Simulation summary

β-Si$_3$N$_4$(0001) surface with 6.0 NH$_2$ groups and 6.0 NH groups per nm², etch step (*N)HfF3 + HF(g) + H2O(g) → *NH + HfF4(g) + H2O(g) (HF breaking the last Hf-N back bond, with H2O as the proton's relay; once the site has reacted with 2 HF; Hf in place of the reacting Si atom; the site also has a dative bond to *NH2), A$_{cell}$ = 1.50 nm² by transition-state theory on RPBE//r2SCAN+rVV10 (remark: r2SCAN+rVV10 missed its lab check on barriers; a higher saddle may lie on the way) => decadic logarithm of the barrier-crossing rate constant in s⁻¹ from the adsorbed state at 25 °C -8.5, decadic logarithm of the barrier-crossing rate constant in s⁻¹ from the adsorbed state at 250 °C 0.3, decadic logarithm of the barrier-crossing rate constant in s⁻¹ from the adsorbed state at 600 °C 5.0
low-cristobalite SiO$_2$(101) with 4.9 single silanol groups per square nanometre, reaction O-H* + CoCl2(tmeda) → O-CoCl(tmeda)* + HCl (first ligand exchange; tmeda = tetramethylethylenediamine), in-plane supercell area 1.63 nm² by transition-state theory on rev-vdW-DF2//r2SCAN+rVV10 (remark: r2SCAN+rVV10 missed its lab check on barriers; the saddle may be that of another motion) => log k (base 10, s⁻¹) referenced to the adsorbed state, T = 100 °C -0.4, log k (base 10, s⁻¹) referenced to the adsorbed state, T = 200 °C 2.3, log k (base 10, s⁻¹) referenced to the adsorbed state, T = 300 °C 4.1, log k (base 10, s⁻¹) referenced to the adsorbed state, T = 400 °C 5.3